DFT results

Cu2AlInSeSTe2 in P1, triclinic
functional: DFT-HSE06
me*: 0.16 m₀

rubidium sodium osmium oxide (RbNaOsO4) in I-4, tetragonal
functional: DFT-r2SCAN
me*: 3.17 m₀

Y2TeH4 in R-3m, rhombohedral
functional: DFT-HSE06
remark: doubtful
me*: 0.99 m₀

barium strontium gallium oxide (BaSrGa4O8) in P-31m, trigonal
functional: rMS-RPBEl
me*: 0.36 m₀

Cd4ZnTe5 in I-4m2
functional: AM05
me*: 0.07 m₀

hafnium tin platinum sulfide (Hf2Sn2PtS10) in P-3m1, trigonal
functional: rev-vdW-DF2
me*: 0.52 m₀

MgPb3Sn2S6 in P3m1
functional: DFT-HSE06
me*: 0.26 m₀

titanium tin platinum sulfide (TiSnPtS6) in P3m1, trigonal
functional: r²SCAN+D3(BJ)
me*: 0.94 m₀

AuAsO2 in P21/m, monoclinic
functional: DFT-r2SCAN
remark: doubtful: it relaxed to a cell whose proportions differ from the given one's by over 8%
me*: 0.63 m₀

CaSrICl3 in R3m, rhombohedral
functional: revTPSS
remark: doubtful: it relaxed to a cell whose proportions differ from the given one's by over 8%
me*: 1.00 m₀

Au2ZnSiS4 in I-42m, tetragonal
functional: DFT-PBEsol
remark: doubtful: the gap is so narrow that the bands may be inverted
me*: 0.08 m₀

Hg3Zn3Se5Te in P3m1
functional: DFT-HSE06
me*: 0.06 m₀

scandium indium aluminum nitride (Sc2InAlN4) in R3m, rhombohedral
functional: mTASK
me*: 0.50 m₀

scheelite LuNbO4 in I41/a
functional: mBEEF
me*: 2.18 m₀

magnesium mercury zinc sulfide (MgHg2ZnS4) in I-42m, tetragonal
functional: DFT-r2SCAN
me*: 0.15 m₀

NaLi2I3Br6 in C2/m, monoclinic
functional: DFT-HSE06
me*: 0.37 m₀